Computed values

At the r2SCAN+rVV10 level, the reaction Ge-Se + CH3OH → Ge-OCH3 + H-Se of one molecule with one Ge-Se bond in amorphous GeSe (at one 2.41 Å bond picked for a low transition state and for a low product, with the attacked Ge bonded to 1 Se and 3 Ge, and the leaving Se to 2 Ge at an angle of 113° to the bond, with the molecule beside it, before it reacts) (remark: a learned potential made the glass) shows a Ge···Se separation of the attacked centre and the leaving atom of 2.42 Å, an interatomic distance from the attacked Ge center to the O of the reacting molecule of 5.31 Å, a distance of the transferred hydrogen atom from the molecule's oxygen atom of 0.98 Å and a distance of the transferred hydrogen atom from the leaving selenium atom of 5.29 Å.
According to r2SCAN+rVV10, the reaction Ge-Se + HCl → Ge-Cl + H-Se of one molecule with one Ge-Se bond in amorphous GeSe2 (at one 2.4 Å bond picked for a low product, with the attacked Ge bonded to 4 Se, and the leaving Se to 2 Ge at an angle of 79° to the bond, with the molecule beside it, before it reacts) (remark: a learned potential made the glass) has a Ge···Se separation of the attacked centre and the leaving atom of 2.41 Å, an interatomic distance from the attacked Ge center to the Cl of the reacting molecule of 4.35 Å, a distance of the transferred hydrogen atom from the molecule's chlorine atom of 1.30 Å and a distance of the transferred hydrogen atom from the leaving selenium atom of 2.51 Å.